First-principles data

r²SCAN+rVV10, from the optical spectrum run on ThSbN (P4/nmm) finished: intraband plasma energy ħω_p = 5.59 eV
r²SCAN, from the optical spectrum run on Pt3Ga2Al3Si (Imm2) finished: intraband plasma energy ħω_p = 6.83 eV
PBEsol, from the optical spectrum run on Ga₂Ti₂C (P6₃/mmc), wavelength: 532, thickness: 10 finished: intraband plasma energy ħω_p = 4.27 eV
r²SCAN, from the optical spectrum run on TaW2Te6 (Cm), wavelength: 633, thickness: 10 finished: intraband plasma energy ħω_p = 2.05 eV
r²SCAN+rVV10, from the optical spectrum run on Ir₂CsAs₂ (I4/mmm) finished: intraband plasma energy ħω_p = 3.36 eV
r²SCAN, from the optical spectrum run on CsThAu4 (P6/mmm), wavelength: 633, thickness: 10 finished: intraband plasma energy ħω_p = 4.35 eV
r²SCAN, from the optical spectrum run on IrRuP (F4̄3m) finished: intraband plasma energy ħω_p = 8.24 eV
r²SCAN+rVV10, from the optical spectrum run on Li7TlSe2 (I4/mmm) finished: intraband plasma energy ħω_p = 3.41 eV
PBE, from the optical spectrum run on Al₃Pd₂Ca (P6/mmm), wavelength: 633, thickness: 10 finished: intraband plasma energy ħω_p = 5.51 eV
r²SCAN+rVV10, from the optical spectrum run on Ir3Pt4Cu2 (P-3m1) finished: intraband plasma energy ħω_p = 7.03 eV
r²SCAN, from the optical spectrum run on InCa₃ (Pm3̄m) finished: intraband plasma energy ħω_p = 2.70 eV
r²SCAN, from the optical spectrum run on CuYSi (P6₃/mmc), wavelength: 633, thickness: 10 finished: intraband plasma energy ħω_p = 2.87 eV